Simulation summary

Ba<sub>2</sub>SrZn<sub>6</sub> (space group P6/mmm, no. 191); r²SCAN; nearest neighbours (Zn–Zn): 2.60 Å; nearest neighbours (Sr–Zn): 3.44 Å; nearest neighbours (Ba–Zn): 3.49 Å
Y4NiPt3 (space group Pmm2); r²SCAN; nearest neighbours (Ni–Pt): 2.69 Å; nearest neighbours (Pt–Pt): 2.86 Å; nearest neighbours (Y–Pt): 2.86 Å; nearest neighbours (Y–Ni): 2.92 Å
Na2InGaO4 (space group P2/m); r²SCAN; nearest neighbours (Ga–O): 2.03 Å; nearest neighbours (In–O): 2.17 Å; nearest neighbours (Na–O): 2.34 Å
Ca<sub>2</sub>Rh<sub>4</sub>Ga<sub>3</sub>Sn (space group P-4m2, no. 115); r²SCAN; nearest neighbours (Rh–Ga): 2.46 Å; nearest neighbours (Rh–Sn): 2.57 Å; nearest neighbours (Ca–Rh): 3.16 Å
KRa<sub>2</sub>Cr<sub>2</sub>F<sub>11</sub> (space group I4/mmm, no. 139); r2SCAN+U; nearest neighbours (Cr–F): 1.88 Å; nearest neighbours (Ra–F): 2.84 Å; nearest neighbours (K–F): 3.06 Å
ScCu<sub>4</sub>Zn (space group F-43m, no. 216); r²SCAN; nearest neighbours (Cu–Cu): 2.42 Å; nearest neighbours (Cu–Zn): 2.85 Å; nearest neighbours (Sc–Cu): 2.85 Å
TaPd6Sn (space group P4/mmm); r²SCAN; nearest neighbours (Pd–Pd): 2.74 Å; nearest neighbours (Ta–Pd): 2.74 Å; nearest neighbours (Pd–Sn): 2.80 Å
TlPuGe<sub>2</sub>Br<sub>8</sub> (space group P-1, no. 2); r2SCAN+rVV10; nearest neighbours (Ge–Br): 2.46 Å; nearest neighbours (Pu–Br): 2.86 Å; nearest neighbours (Tl–Br): 3.20 Å
Nb3AlB8 (space group P6/mmm); r²SCAN; nearest neighbours (B–B): 1.76 Å; nearest neighbours (Al–B): 2.39 Å; nearest neighbours (Nb–B): 2.41 Å
Na<sub>2</sub>PbNiCl<sub>6</sub> (space group R3, no. 146); r2SCAN+U+rVV10; nearest neighbours (Ni–Cl): 2.42 Å; nearest neighbours (Na–Cl): 2.69 Å; nearest neighbours (Pb–Cl): 2.81 Å
KLiV<sub>2</sub>O<sub>6</sub> (space group C2/c, no. 15); r²SCAN; nearest neighbours (V–O): 1.64 Å; nearest neighbours (Li–O): 1.94 Å; nearest neighbours (K–O): 2.66 Å
BaAg2Sb2 (space group P4/nmm); r2SCAN+rVV10; nearest neighbours (Ag–Sb): 2.72 Å; nearest neighbours (Ba–Sb): 3.63 Å